{"formula": "a-HfO₂ (6.7 OH/nm²)", "case": "HfCl4 adsorbed on a full inhibitor layer of 1,3-dimethylimidazol-2-ylidene (bound by IMe + H* → C5H9N2*; 0.8 per nm²), 1.19 nm² cell", "xc": "transition-state theory on ωB97M-V//r²SCAN+rVV10", "remark": "not checked against measurements; one patch of a glass that a learned potential made; with estimated vibrations", "Arrhenius activation energy of molecular desorption at 250 °C [eV]": 3.42, "log10[k_des,mol (s⁻¹)] at 150 °C": -22.5, "log10[k_des,mol (s⁻¹)] at 250 °C": -14.7, "log10[k_des,mol (s⁻¹)] at 350 °C": -9.5}